First-principles data

r²SCAN+rVV10 predicts that an orthorhombic iridium monosilicide (010)/cubic zinc selenide (110) stack has a minimum distance across the interface d_min of 2.43 Å and an interface dipole barrier of 0.32 eV.
r²SCAN+rVV10 predicts that a cubic ScPt3(110)/cubic chromium nitride (100) stack has a minimum distance across the interface d_min of 2.08 Å and an interface dipole barrier of 1.14 eV.
r²SCAN+rVV10 predicts that a cubic lanthanum dihydride (110)/cubic yttrium platinum antimonide (110) stack has a minimum distance across the interface d_min of 2.30 Å and an interface dipole barrier of -1.96 eV.
r²SCAN+rVV10 predicts that a rhombohedral lanthanum aluminate (10-14)/rhombohedral BiAlO3(11-20) stack has a minimum distance across the interface d_min of 1.87 Å.
r²SCAN+rVV10 predicts that a cubic copper disulfide (110)/cubic cadmium telluride (110) stack has a minimum distance across the interface d_min of 2.54 Å and an interface dipole barrier of 0.75 eV.
r²SCAN+rVV10 predicts that a cubic V3Ge(111)/hexagonal molybdenum diselenide (0001) stack has a minimum distance across the interface d_min of 2.44 Å and an interface dipole barrier of -0.71 eV.
r²SCAN+rVV10 predicts that a hexagonal Ta2GaC(0001)/cubic zirconia(111) stack has a minimum distance across the interface d_min of 2.15 Å and an interface dipole barrier of 1.19 eV.
r²SCAN+rVV10 predicts that an orthorhombic Cu3Al(100)/rhombohedral zinc carbonate (10-14) stack has a minimum distance across the interface d_min of 1.89 Å and an interface dipole barrier of -0.09 eV.
r²SCAN+rVV10 predicts that P63/mmc TaS2(0001) on Ia-3d Y3Al5O12(100) has a minimum distance across the interface d_min of 1.54 Å and an interface dipole barrier of 1.20 eV.
r²SCAN+rVV10 predicts that a monoclinic zirconium tritelluride (10-1)/tetragonal copper aluminum diselenide (110) stack has a minimum distance across the interface d_min of 2.56 Å and an interface dipole barrier of -0.49 eV.
r²SCAN+rVV10 predicts that I4/mmm TiAl3(001) on C2221 BaNb2O6(021) has a minimum distance across the interface d_min of 1.87 Å and an interface dipole barrier of 1.19 eV.
r²SCAN+rVV10 predicts that a cubic VIr3(100)/cubic rubidium auride (100) stack has a minimum distance across the interface d_min of 2.74 Å and an interface dipole barrier of 1.21 eV.
r²SCAN+rVV10 gives a tungsten(110) (Pm-3n)/cubic gallium arsenide (110) stack a minimum distance across the interface d_min of 2.49 Å and an interface dipole barrier of -0.33 eV.
r²SCAN+rVV10 gives an orthorhombic platinum silicide (100)/rhombohedral Ba3Nb2O8(0001) stack a minimum distance across the interface d_min of 1.77 Å.
r²SCAN+rVV10 gives a hexagonal titanium diboride (0001)/tetragonal zinc silicon arsenide (110) stack a minimum distance across the interface d_min of 2.43 Å and an interface dipole barrier of 0.38 eV.
r²SCAN+rVV10 predicts that Fd-3m LaPt2(110) on Cc Ga2Se3(010) has a minimum distance across the interface d_min of 2.43 Å and an interface dipole barrier of -1.73 eV.